Simulation summary

Zr5TiN6 (C2/m), +4.5% uniaxial strain along [001] by PBEsol -> volume 11.7 A^3/atom
ordered Hf$_{0.75}$Ti$_{0.25}$C (Cmmm, No. 65) by PET-MAD-S 1.6 (machine-learned potential) -> volume 12.0 A^3/atom
TaRuCN (P4/mmm, No. 123) by PET-MAD-S 1.6 (machine-learned potential) -> volume 10.4 A^3/atom
Hf$_{4}$CN (I-4m2, No. 119) by PET-OMat-S (machine-learned potential) -> volume 16.2 A^3/atom
In$_{4}$Ga$_{2}$P$_{5}$As (Pm, No. 6), under biaxial strain of +1% in the (100) plane by PET-OMAD-S (machine-learned potential) -> volume 24.2 A^3/atom
Mn2YGeC (Cmcm, No. 63), spin-paired calculation by PBEsol -> volume 13.5 A^3/atom
Cd6S5Se (P-3m1) by PBEsol -> volume 20.1 A^3/atom
ordered Mg$_{0.5}$Cd$_{0.5}$Te (R3m, No. 160) by vdW-DF-C09 -> volume 33.7 A^3/atom